| Formula | Space group | System | Method | Result |
|---|---|---|---|---|
| Mg₅STe₄ | Imm2, #44 | - | DFT-HSE06 | ΔE_f -1.11 eV atom⁻¹ |
| C₄Ge₃ | Cm, #8 | phosphorus atom occupying a germanium lattice site (site 4 of 6), 1/18 substitution | DFT-r2SCAN | lattice parameter a 14.58 angstrom; unit-cell edge length b 2.719 angstrom; c-axis lattice parameter 10.64 angstrom; mean nearest-neighbor distance d_NN of the dopant site 2.015 angstrom; ΔV_atom/V_atom 0.051 % |
| Cd₄S₃Te | Pm, #6 | thallium atom occupying a cadmium lattice site (site 2 of 4), 1/16 substitution | DFT-r2SCAN | substitutional energy 1.42 eV |
| InO₄V-V | - | tungsten atom occupying a vanadium lattice site, 1/4 substitution | PBEsol+SOC | total spin moment m_s of the cell 0.996 μ_B; largest single-site spin moment (m_max) 0.365 μ_B; maximum magnitude of the site-projected orbital moment 0.009 μ_B |